Computed values

| Formula | Symmetry | Case | Theory | Remark | Result | observed |
|---|---|---|---|---|---|---|
| orthorhombic manganese(IV) oxide | Pnnm | +3% uniaxial strain along [001] | PBE | - | total magnetic moment per atom 0.00 μB per atom | - |
| orthorhombic Cs1 F6 Mn1 V1 | Imma | - | r2SCAN | - | total magnetic moment per atom 0.00 μB per atom | - |
| monoclinic gallium orthoniobate | P2/m | - | PBE+D3(BJ) | - | hole eff. mass (directional harmonic avg.) 1.318 m_0 | - |
| cubic zirconium(IV) silicate | F-43m | - | PBE | - | electron band mass 0.67 m_0 | - |
| hexagonal manganese diboride | P6/mmm | - | AM05 | not the ground state | total magnetic moment per atom 0.60 μB per atom | saturation moment per atom 0.19 μB (per Mn atom, corrected for Mn3B4 impurity) |
| rhombohedral Fe2 Nb3 V3 | R3m | on the lattice of Nb3V3Ru2 | revPBE | - | average DOS within approximately ±0.2 eV of the Fermi level 0.896 states/eV per atom | - |
| hexagonal Ge1 Si1 | P-6m2 | +2.4% biaxial strain in the (10-10) plane | Tersoff (force field) | - | strain energy 13.41 meV/atom; mean in-plane stress σ∥ (positive = tensile) 4.068 GPa | - |
| stishovite (silicon(IV) oxide) | P4_2/mnm | +3% uniaxial strain along [110] | PBEsol | - | average strain perpendicular to the loading direction -0.254 % | - |